First-principles data

At the r2SCAN meta-GGA level, NaMnS2 in Pmn2_1 shows a hole mass (along c) of 0.51 m_e, a hole mass (along a) of 1.6 m_e and a hole mass (along b) of 18 m_e.

At the r2SCAN+U level, CuFe2(PO4)3 in R-3c shows a hole mass (in the ab plane) of 2.1 m_e and a hole mass (along c) of 14 m_e.

According to r2SCAN meta-GGA, Li8NpS6 in R-3 has a hole mass (in the ab plane) of 9.7 m_e and a hole mass (along c) of 5.9 m_e.

At the r2SCAN meta-GGA level, Pb2PtF8 in C2/m shows a hole mass (at 7° from [10−1]) of 1.5 m_e, a hole mass (along b) of 2.2 m_e and a hole mass (at 23° from the normal to the ab plane) of 3.1 m_e.

According to r2SCAN meta-GGA, SmTbN2 in R-3m has a hole mass (in the ab plane) of 0.45 m_e and a hole mass (along c) of 0.47 m_e.

According to r2SCAN+rVV10, CsKNa2S2 in P4mm has a hole mass (in the ab plane) of 1.8 m_e and a hole mass (along c) of 4.8 m_e.

At the r2SCAN meta-GGA level, CaYAsS in R3m shows a hole mass (in the ab plane) of 0.48 m_e and a hole mass (along c) of 0.75 m_e.

At the r2SCAN+rVV10 level, C11H4O3S2 in P2_1 shows a hole mass (along b) of 1.3 m_e and a hole mass (along a) of 1.9 m_e.

At the r2SCAN meta-GGA level, Li3Ca2TaO6 in C2/m shows a hole mass (at 6° from the normal to the ab plane) of 1.4 m_e, a hole mass (at 6° from a) of 5.0 m_e and a hole mass (along b) of 5.0 m_e.

At the r2SCAN meta-GGA level, Rb2CaHf3O8 in R3m shows a hole mass (in the ab plane) of 2.6 m_e and a hole mass (along c) of 10 m_e.

At the r2SCAN meta-GGA level, LiIn2AsO6 in R3 shows a hole mass (in the ab plane) of 3.9 m_e and a hole mass (along c) of 4.8 m_e.

At the r2SCAN+rVV10 level, Pm2TeS2 in P-3m1 shows a hole mass (in the ab plane) of 0.63 m_e and a hole mass (along c) of 0.44 m_e.

According to r2SCAN+rVV10, AgHgI2 in P-1 has a hole mass (at 20° from a) of 0.73 m_e, a hole mass (at 4° from [11−1]) of 0.99 m_e and a hole mass (at 9° from [1−1−1]) of 2.9 m_e.

According to r2SCAN+rVV10, C20H12CuN2O4 in C2/c has a hole mass (at 4° from [101]) of 46 m_e.

At the r2SCAN meta-GGA level, Sn6SiO8 in P6_3mc shows a hole mass (in the ab plane) of 4.0 m_e and a hole mass (along c) of 3.7 m_e.

At the r2SCAN+rVV10 level, Bi2CrSe4Cl in C2/m shows a hole mass (at 12° from [101]) of 0.42 m_e, a hole mass (along b) of 0.65 m_e and a hole mass (at 8° from [10−1]) of 1.7 m_e.